Calculated properties

Q: What does r2SCAN give for Ta2P in Pnnm?
A: The a* − b* is -1.

Q: What does r2SCAN give for Li15Cu8Sn6 in Fm-3m?
A: The a* − b* is -18.